When CsLuSSe (R3m) is calculated with r2SCAN, the volume is 29.6 Å³ per atom. When Al5P4As (I-4m2) (at 4 GPa) is calculated with r2SCAN, the volume is 20.1 Å³ per atom.